the third transition state in the aqueous cleavage of the Ge-Ge bond of GeH2F-GeH3 (a cluster model of germanium) by HF2⁻, 3 further explicit waters, etchant at 1 mol/L, associative path; at this point: H transfer by ωB97M-V/SMD//B3LYP-D4 -> q_IAO(central Ge) 1.29 e, IAO-derived partial atomic charge on the Ge being displaced -0.20 e
fourth transition state in the aqueous cleavage of the Ge-Ge bond of Ge(GeH3)F2-GeH3 (a cluster model of germanium) by F⁻, 3 further explicit waters, etchant at 1 mol/L, associative path; at this point: H transfer by ωB97M-V/SMD//B3LYP-D4 -> q_IAO(central Ge) 1.46 e, IAO-derived partial atomic charge on the Ge being displaced -0.14 e
the second intermediate in the aqueous cleavage of the Ge-Ge bond of Ge(GeH3)(OH)2-GeH3 (a cluster model of germanium) by water (helped by NH3), 3 further explicit waters, etchant at 1 mol/L, associative path; at this point: with the bond broken and a new group on the center by ωB97M-V/SMD//B3LYP-D4 -> q_IAO(central Ge) 1.34 e, IAO-derived partial atomic charge on the Ge being displaced -0.39 e
intermediate in the aqueous cleavage of the Ge-Ge bond of GeH(GeH3)(OH)-GeH3 (a cluster model of germanium) by water, 3 further explicit waters, in pure water, direct path with no adduct; at this point: with the bond broken and a new group on the center by ωB97M-V/SMD//B3LYP-D4 -> q_IAO(central Ge) 1.01 e, IAO-derived partial atomic charge on the Ge being displaced -0.30 e